Simulation summary

Task: estimate the GGA-PBEsol result for the V_Hf⁰ defect in hafnium(IV) oxide (HfO2) (space group P42/nmc) (in-plane strain: +3% biaxial, plane: (001), cell size: 24 atoms, μ_O at the O-rich limit) (remark: doubtful).
Answer: defect formation energy 5.62 eV

Q: What does SCAN give for the V_Ti⁰ defect in ScTiN2 (space group Pmmn) (32-atom supercell, referenced to the pure elements) (remark: doubtful: it includes the strain energy of another functional's geometry)?
A: The defect formation energy is 4.32 eV.

Task: estimate the GGA-PBEsol result for the Cu_Al⁰ defect in 2H-copper aluminum dioxide (space group P63/mmc) (32-atom supercell, referenced to the pure elements).
Answer: defect formation energy 6.54 eV

Q: What does GGA-PBE give for the F_i⁰ defect in ordered Ba0.5Ca0.5Ga2P2 (space group P-3m1) (30-atom supercell, referenced to the pure elements)?
A: The defect formation energy is -3.25 eV.